First-principles data

formula, symmetry, functional, mean Bader basin volume (Rb) [Å³], mean Bader basin volume (K) [Å³], mean Bader basin volume (Mn) [Å³], mean Bader basin volume (H) [Å³]
Rb2KMnH6, Fm-3m, r²SCAN, 27.3, 20.9, 11.7, 11.5